{"formula": "amorphous MoO₃ with 4.1 OH/nm² (model of the native oxide on Mo)", "case": "reaction O-[C4H12NSi]* + MoCl5 → O-MoCl4* + [C4H12NSi]Cl at a full inhibitor layer of bis(dimethylamino)dimethylsilane (bound by SiMe2(NMe2)2 + H* → SiC4H12N* + C2H7N; 2.0 per nm²), supercell area of 1.46 nm²", "xc": "r2SCAN+rVV10", "remark": "one patch of a glass that a learned potential made", "reacting Si–Cl bond distance at the saddle point [angstrom]": 2.23, "reacting Mo–O bond distance at the saddle point [angstrom]": 1.89, "reacting Si–O bond distance at the saddle point [angstrom]": 2.00, "reacting Mo–Cl bond distance at the saddle point [angstrom]": 2.62}